{"formula": "diffusion of the Al self-interstitial along the Σ5 (310)[001] symmetric tilt grain boundary in CsCl-type RuAl", "xc": "RPBE", "remark": "not checked against measurements", "diffusion barrier along [001] [eV]": 1.76}
{"formula": "gas-phase electron-impact dissociative ionization e + AlOCl → AlCl⁺ + O + 2e", "xc": "PBE0-D3(BJ)//ωB97X-D3(BJ)", "remark": "not checked against measurements", "thermochemical onset at 0 K [eV]": 13.28}
{"formula": "pre-reaction complex of the gas-phase ligand exchange Al(CH3)2Cl + SiH2Cl2 → Al(CH3)Cl2 + SiH2ClCH3", "case": "calculated as a singlet", "xc": "ωB97X-D3(BJ)", "r_Si–C (bond formed during the reaction) [Å]": 4.14, "Si-C Mayer bond order (bond formed by the reaction)": 0.00}
{"formula": "H/Si(001)-(2×1) (fully covered apart from the reacting sites)", "case": "band of the antisymmetric Si-H stretch of SiH2 bonded to Cl and Si (one mode per cell) at the reacting site after the step SiH2Cl2(g) → SiH2Cl* + Cl* (at the two atoms of one dimer (bare Si and bare Si)), cell area 2.4 nm²", "xc": "r²SCAN+rVV10", "remark": "the product may have lower forms", "vibrational frequency in the harmonic approximation [1/cm]": 2216, "band position with Morse anharmonic correction [1/cm]": 2137, "harmonic wavenumber after deuteration (H → D) [1/cm]": 1602}
{"formula": "indium arsenide", "case": "Cl_i", "xc": "DFT-HSE06", "Cl–As nearest-neighbour bond length for charge +1 [Å]": 2.46}
{"formula": "diffusion of the Si self-interstitial along the Σ5 (210)[001] symmetric tilt grain boundary in fluorite NiSi2", "xc": "DFT-r2SCAN", "remark": "not checked against measurements; the defect's lowest form includes an antisite, and might come apart", "E_segr vs the same defect in bulk NiSi2 (<0 = bound) [eV]": -3.88}
{"formula": "amorphous gallium zinc oxide with an atomic Ga:Zn ratio of 2:1", "case": "metal atom (of those within 4 Å) whose 1s level changes most at an O vacancy (charge +2)", "xc": "r²SCAN ΔSCF", "remark": "not checked against measurements; a learned potential made the glass; some sites include a lasting rearrangement of the glass", "Zn 2p ΔBE spread (1σ over the 4 selected sites that are Zn) [eV]": 0.46}
{"formula": "solid Ru(C5H5)2", "case": "molecular crystal, space group Pnma, 4 formula units per primitive cell", "xc": "rev-vdW-DF2", "remark": "this method missed its lab check on differences between like compounds; this functional's sublimation energies depend on the pseudopotentials", "static-lattice sublimation energy [kJ mol⁻¹]": 89.8, "sublimation enthalpy ΔH_sub at 298 K [kJ mol⁻¹]": 83.6, "energy required to separate the crystal into isolated molecules frozen at their crystal geometry [kJ mol⁻¹]": 90.3, "molecular relaxation energy (gas-phase minimum minus isolated molecule at its crystal geometry) [kJ mol⁻¹]": -0.5}
{"formula": "the aqueous cleavage of the Si-N bond of Si(NH2)(OH)2-N(SiH3)2 (a cluster model of silicon nitride) by water (helped by H3PO4)", "case": "3 further explicit waters, etchant at 1 mol/L, associative path", "xc": "B3LYP-D4/C-PCM", "remark": "this method missed its lab check; ωB97M-V's Si-N barriers are far below those from measured etch rates", "free energy rise between the two structures that determine the ωB97M-V barrier (25 °C) [kJ mol⁻¹]": 38.6}
{"formula": "TiN(100) (clean surface)", "case": "surface Ti atom (bonded to 5 N, and to O of the adsorbate; 0.1 Å below the adsorbate-free surface's top heavy atom; one of 2 alike) beside reacted CF3COOH (split into C2F3O2 (on Ti) and H (on N)), adsorbed at a surface density of 0.86 × 10¹⁴ per cm²", "xc": "PBEsol ΔSCF on r²SCAN+rVV10 geometries", "remark": "its lab check passed, but had no case like this; its calibration, in a metal, may not carry over; other products may be lower", "binding energy of the Ti 2p3/2 photoemission line (zero at the Fermi level, calibrated using one measured line) [eV]": 454.93}
{"formula": "pristine Ir(111)", "case": "S atom (bonded to H and C, and to Ir of the surface) of intact adsorbed MeSH, adsorbed at a surface density of 0.98 × 10¹⁴ per cm²", "xc": "r²SCAN ΔSCF on r²SCAN+rVV10 geometries", "remark": "not checked against measurements", "core-level S 2p3/2 binding-energy shift (relative to S bonded to H and C in gaseous MeSH, after adding the adsorbate-free surface's work function) [eV]": -0.17, "initial-state part of the S 2p3/2 shift (relative to S bonded to H and C in gaseous MeSH, after adding the adsorbate-free surface's work function) [eV]": 3.00, "final-state (screening) part of the S 2p3/2 shift (relative to S bonded to H and C in gaseous MeSH, after adding the adsorbate-free surface's work function) [eV]": -3.17}
{"formula": "surface reaction Al(C2H5)Br(a) → AlBr(a) + C2H5(a) over Al-terminated TiAl(110) (γ phase)", "xc": "rev-vdW-DF2", "remark": "this method puts whole depositions too far uphill", "energy change of the surface reaction, each species adsorbed on its own [eV]": 0.36}
{"formula": "amorphous HfO2 surface with an OH density of 6.7 nm⁻²", "case": "reaction MoF6 → MoF5* + F* (with one of the surface's O pulled off it and onto the Mo in the product's settled form), 10 Pa gas pressure, 1.19 nm² cell", "xc": "transition-state theory on rev-vdW-DF2//r²SCAN+rVV10", "remark": "this method missed its lab check on sticking probabilities; a higher saddle may lie on the way; includes a rearrangement of the surface; one patch of a glass that a learned potential made; other bonds change too", "Arrhenius activation energy for reaction from the adsorbed state (250 °C) [eV]": 0.45, "log10 of the rate constant from the adsorbed state in s⁻¹ at 250 °C": 8.0}
{"formula": "Ti(CH3CH(CH3)O)(CH3C(CH3)O) adsorbed on Al-terminated Al3Ti(110)", "xc": "rev-vdW-DF2", "remark": "the program warned about an electronic state", "sum of net atomic Bader charges over the adsorbate [e]": -1.21, "ΔΦ upon adsorption (1 adsorbate per 1.4 nm²) [eV]": -0.68, "largest harmonic frequency of the adsorbed species [1/cm]": 3016}
{"formula": "HF-induced Si–C bond rupture in Si(CH2SiH3)2F-CH2SiH3 (a molecular model of SiC or SiCO) in aqueous media", "case": "associative pathway, 3 additional explicit waters, etchant concentration 1 mol/L", "xc": "PBE0-D3(BJ)/SMD//B3LYP-D4", "remark": "this method missed its lab check", "overall free-energy barrier ΔG‡ (25 °C, largest climb from the reactants or any earlier minimum) [kJ mol⁻¹]": 164.2, "lg(k/s⁻¹) per bond from Eyring theory at 25 °C and c(etchant) = 1 mol/L": -16.0}
{"formula": "titanium disilicide", "sg": "Fddd", "case": "isolated [001] wire in vacuum, 1 nm in diameter,, crystal axes a, b, c in increasing length, each repeating unit containing 48 atoms as Ti16Si32", "xc": "DFT-r2SCAN", "remark": "partly reconstructed from the ideal cut; magnetic here, unlike the bulk, perhaps spuriously; functionals differ widely on its moments", "Fermi-level DOS per atom [states/(eV atom)]": 0.393}
{"formula": "α-cristobalite SiO2(101) with 4.9 single silanols per nm²", "case": "etch step (*O)SnF3 + HF(g) + H2O(g) → *OH + H2O(g) + SnF4(g) (HF breaking the last Sn-O back bond, with H2O as the proton's relay; once the site has reacted with 2 HF; Sn in place of the reacting Si atom; the site also has a dative bond to *OH), 1.63 nm² cell", "xc": "rev-vdW-DF2//r²SCAN+rVV10", "remark": "not checked against measurements", "ΔE_rxn (separated reactants → separated products, best site found) [eV]": 0.73}
{"formula": "isolated slab with 8 metal-atom layers built from bulk ferroelectric Pca21 ZrO2 in the (011) orientation", "case": "polar axis along c, N substituted for O on the positive face and F for O on the negative face, 1 of each per 38 Å² cell", "xc": "r²SCAN+rVV10", "remark": "not checked against measurements", "layer-averaged cation Bader charge (cation layer 7, numbered from the positive face of the polarisation) [e]": 2.70, "layer-averaged cation Bader charge (cation layer 8, numbered from the positive face of the polarisation) [e]": 2.63}
{"formula": "amorphous In-Ga-Zn oxide (In:Ga:Zn = 5:1:6)", "case": "O atom (bonded to 1 In, 1 Ga and 1 Zn; to 2 In, 1 Ga and 1 Zn without the defect; 2.42 Å from the defect) at interstitial H (charge +1; as a hydroxyl; nearest metals In at 2.6 Å, In at 2.6 Å, In at 2.7 Å, In at 2.8 Å and Zn at 3.5 Å)", "xc": "LAK on r²SCAN geometries", "remark": "such values missed their lab check; a learned potential made the glass; includes a lasting rearrangement of the glass", "¹⁷O NMR quadrupolar coupling parameter C_Q [MHz]": 4.83}
{"formula": "pristine Cu(111)", "case": "C atom (in C6H15InN; bonded to 2 H and 2 C) of reacted (3-dimethylaminopropyl)dimethylindium (split into C6H15InN (on Cu) and CH3 (on Cu)), adsorbed at a surface density of 1.14 × 10¹⁴ per cm²", "xc": "r²SCAN ΔSCF on r²SCAN+rVV10 geometries", "remark": "not checked against measurements; other products may be lower", "core-level C 1s binding-energy shift (relative to C bonded to 2 H and 2 C in gaseous InMe2(dmp), after adding the adsorbate-free surface's work function) [eV]": -0.85, "initial-state part of the C 1s shift (relative to C bonded to 2 H and 2 C in gaseous InMe2(dmp), after adding the adsorbate-free surface's work function) [eV]": 1.27, "final-state (screening) part of the C 1s shift (relative to C bonded to 2 H and 2 C in gaseous InMe2(dmp), after adding the adsorbate-free surface's work function) [eV]": -2.12}
{"formula": "P63mc phase of GaN incorporating 1.2×10²¹ Sn atoms per cm³ in place of 2.78% of its Ga atoms", "case": "neutral dopants arranged periodically, cell fixed to the undoped r2SCAN cell", "xc": "DFT-r2SCAN", "remark": "the same calculation in HSE06 missed its lab check", "optical effective mass change with SOC relative to the value without SOC (undoped host, rigid bands, equal electron count) [%]": 0.0}
{"formula": "the aqueous cleavage of the Si-Si bond of Si(OH)3-SiH3 (a cluster model of silicon) by H3PO4", "case": "3 further explicit waters, etchant at 1 mol/L, associative path", "xc": "LC-ωPBE-D3(BJ)/SMD//B3LYP-D4", "remark": "this method missed its lab check", "overall free-energy barrier ΔG‡ (25 °C, largest climb from the reactants or any earlier minimum) [kJ mol⁻¹]": 113.7, "lg(k/s⁻¹) per bond from Eyring theory at 25 °C and c(etchant) = 1 mol/L": -7.1}
{"formula": "F on S's site in free-standing monolayer 1T-PtS2", "xc": "rev-vdW-DF2", "remark": "a lower bound, as the guest's own compounds aren't counted; not checked against measurements", "formation energy in charge state 0, Pt-rich conditions, with F in equilibrium with F2 gas [eV]": -1.15, "formation energy in charge state 0, S-rich conditions, with F in equilibrium with F2 gas [eV]": -0.66}
{"formula": "wurtzite GaN alloyed with Sc at 25% of the cation sites", "case": "(0001) film, +3% biaxial strain, one Ga36Sc12N48 SQS", "xc": "DFT-PBEsol", "remark": "the same calculation in r2SCAN+rVV10 missed its lab check", "ε_xx^∞ (x ⊥ c)": 6.37, "high-frequency dielectric constant parallel to the c axis": 6.52}